Within r2SCAN, ordered Sc₂Sn₀.₁₂₅Si₁.₈₇₅O₇ (space group R3̄m, #166) is found to have a volume of 9 A^3/atom.
Within r2SCAN, Ni(IO3)2 (space group P3) is found to have a net spin moment of 0.0 μB per atom.
The (0001) surface of Li3Ta8Ir8Ga3Sn5 (space group R3m) was studied in r2SCAN (remark: may be polar), where its surface energy γ equals 1.9 J/m².
LiLu₁₅Ti₇MoO₄₀ (space group P1, #1) was studied in r2SCAN, where its bulk modulus B equals 128 GPa.
Cs₂PtO₂ (space group I4/mmm, #139) was studied in r²SCAN+rVV10, where its bulk modulus B equals 28 GPa.
Mg₃Zr₄N₇ (space group I4/mmm, #139) was studied in r2SCAN, where its bulk modulus B equals 220 GPa.
CsNb₃O₇ (space group Pnma, #62) was studied in r2SCAN (remark: the magnetic order is undecided), where its largest atomic magnetic moment equals 0.32 μ_B, its μ_0M_s equals 0.13 T and its energy of the lowest non-ferromagnetic order relative to the ferromagnetic state equals 0.0 meV per magnetic atom.
Within r2SCAN, Bi₆Al₅IrW₆O₃₆ (space group P321, #150) (remark: with spin-orbit coupling) is found to have an energy relative to competing phases of 55 meV/atom.
Ga₃IO₈ (space group P4̄2₁m, #113) was studied in r²SCAN+rVV10, where its heat of formation equals -1.4 eV per atom.
The (010) surface of Sr2Ta2O7 (space group Cmc21) was studied in r²SCAN+rVV10, where its ionization potential equals 6.8 eV.
KZr₂O₂N (space group P6₃mc, #186) was studied in PBEsol, where its bulk modulus B equals 146 GPa.
Within LDA, the (081) facet of YPbSnGe (space group Cmcm, #63) is found to have a surface energy γ of 0.7 J/m².